Computed values

Within PBEsol ΔSCF on r2SCAN+rVV10 geometries, a C atom (in C7H9O3Ru; bonded to H, 2 C and Ru; one of 2 alike) of the adsorbed product of the step O-Ru(EtCp)* + O3 → O-Ru(EtCpO3)* (earlier: Ru(EtCp)(dmpd) binds at O-H and loses dmpd as Hdmpd; dmpd = 2,4-dimethylpentadienyl) on low-cristobalite SiO2 (101) facet terminated by single silanols at 4.9/nm² (surface coverage 0.61 nm⁻²) (remark: not checked against measurements; the product may have lower forms) is found to have a core-level C 1s binding-energy shift (relative to C bonded to H, 2 C and Ru in gaseous Ru(EtCp)(dmpd), C-C 1.43 Å, C-Ru 2.22 Å) of 0.30 eV.